Computed values

r²SCAN+rVV10 predicts that the ligand transfer Cl* + Zn(C2H5)2 → C2H5* + ZnCl(C2H5), which hands C2H5 to a top Hf atom (originally bonded to 4 O and 3 Cl) on chlorine-terminated m-HfO2(-111) with a Cl surface density of 9.2 nm⁻² (lateral cell area of 1.31 nm²) (remark: not checked against measurements; includes the strain of a crowded layer) has a net reaction energy including product desorption, relative to the separated reactants, for the lowest-energy surface form found of 0.36 eV.
RPBE//rev-vdW-DF2 predicts that the reaction CH3CH2CHC* → CH3CHCHC* + H* on Mo/Si-terminated tetragonal MoSi2(110) (remark: not checked against measurements) has a ΔE of reaction with adsorbates at infinite separation of 0.28 eV.
RPBE//rev-vdW-DF2 predicts that the reaction SiBr* + H* → HBr* + Si* on Si-terminated HfSi(210) (axes b < c < a) (remark: not checked against measurements) has a ΔE of reaction with adsorbates at infinite separation of 0.89 eV.
RPBE//rev-vdW-DF2 gives the reaction CCCHCHO* + O* → CCCHCO* + OH* on Ir(100) (remark: not checked against measurements) a ΔE of reaction with adsorbates at infinite separation of -0.47 eV.
PBE0-D3(BJ) on r²SCAN+rVV10 geometries gives the reaction Si-O + H2 → Si-H + H-O of one molecule with one Si-O bond in amorphous Zn2SiO4 (at one 1.68 Å bond picked as typical, with the attacked Si bonded to 4 O, and the leaving O to 1 Si and 3 Zn at angles of 87°, 108° and 108° to the bond) (remark: the same calculation in r2SCAN+rVV10 missed its lab check on reaction energies; a learned potential made the glass; other bonds change too; the search is unsure in glasses with a metal; reducing the cations instead may be far more favourable) a product-state energy with the free molecule plus empty glass as the zero of energy (negative = more stable) of 1.14 eV.
RPBE//rev-vdW-DF2 gives CH3OH(a) → CH3(a) + OH(a) at the Al-terminated Ni2Al3(10-11) surface (remark: not checked against measurements) a ΔE of reaction with adsorbates at infinite separation of -2.25 eV.
optB88-vdW//rev-vdW-DF2 gives the elementary step RhCl(CO)* + * → RhCl* + CO* on Rh(100) (remark: this method puts whole depositions too far uphill) a ΔE of reaction with adsorbates at infinite separation of 0.09 eV.
r²SCAN+rVV10//rev-vdW-DF2 predicts that the loss of one H atom from adsorbed BH3 to the Mo(110) surface, leaving BH2* and H*, at an iodine precoverage of 6.2 atoms per nm² (simulation cell of 1.12 nm² in the surface plane) (remark: not checked against measurements) has a ΔE of reaction with adsorbates at infinite separation of -0.45 eV.
optB88-vdW//rev-vdW-DF2 predicts that the reaction Co(acac)* → Co(CH3C(O)CC(CH3)O)* + H* on Co/Si-terminated CoSi2(110) (acac: acetylacetonate) (remark: this method puts whole depositions too far uphill) has a ΔE of reaction with adsorbates at infinite separation of 0.02 eV.
rev-vdW-DF2 predicts that the dissociation of adsorbed AlHCl into adsorbed AlCl and H on the Al/Ru-terminated RuAl(110) surface (remark: this method puts whole depositions too far uphill) has a ΔE of reaction with adsorbates at infinite separation of 0.06 eV.
HSE06-D3(BJ)//r²SCAN+rVV10 gives the reaction SiH3* → SiH2* + H* (decomposition of an adsorbed fragment; the group's H moves to a surface Si atom that is bonded to its site) at the two atoms of one dimer (Si-SiH3 and bare Si) on 2×1-reconstructed 3C-SiC(001) surface, otherwise fully H-terminated (1.52 nm² slab cell) (remark: not checked against measurements) a ΔE_rxn of -0.03 eV.
rev-vdW-DF2//r²SCAN+rVV10 predicts that the etch step (*N)SiF3 + HF(g) + HF(g) → *NH + HF(g) + SiF4(g) (HF breaking the last Si-N back bond, with a second HF as the proton's relay; once the site has reacted with 2 HF; the site also has a dative bond to *NH2) on amorphous Si3N4 with 4.3 NH2 and 4.3 NH per nm² (at the Si that starts bonded to F at 1.61, F at 1.61, F at 1.63, N at 1.73 and N at 2.15 Å, whose 1.73 Å bond breaks, 1.16 nm² cell) (remark: not checked against measurements; its edge-sharing tetrahedra may be unusually reactive; one patch of a glass that a learned potential made; one site of one small amorphous model; the by-product is still bonded; the surface is metastable, as it has a lower form) has a reaction energy ΔE_r (free reactants to adsorbed products, desorption excluded) of -1.36 eV and a ΔE_des for removal of both gas-phase products of 0.91 eV.